Computed values

At the HSE06 level, Cd2HgZn2Te5 (R3m) (R3m order with 30% unlike pairs) shows a computed VBM–CBM gap of 1.13 eV.